O vacancy with added NH near the interface of SiO2 on the polar faces of GaN, 0.7 Å deep in a-SiO<sub>2</sub> on Ga-face GaN (0001), interface 1 | HISS (remark: one site in one model; not checked against measurements) | E<sub>pass</sub> with N<sub>2</sub> and H<sub>2</sub> molecules, E<sub>F</sub> at midgap of GaN, negative means exothermic: -2.66 eV | passivation reaction energy (negative if exothermic) from NH3, releasing H2 (Fermi level at mid-gap of GaN): -1.44 eV
O vacancy with added NH near the interface of HfO2/SiO2 on Si(001), 0.1 Å into the amorphous SiO<sub>2</sub> from interface 1, the upper (001) face of silicon against SiO<sub>2</sub> | HISS (remark: one site in one model; not checked against measurements) | passivation energy with atoms taken from or released to N<sub>2</sub> and H<sub>2</sub> molecules, E<sub>F</sub> at mid-gap of Si (negative exothermic): -2.06 eV | ΔE<sub>pass</sub> for NH<sub>3</sub> → H<sub>2</sub> passivation (exothermic < 0), E<sub>F</sub> at midgap of Si: -0.83 eV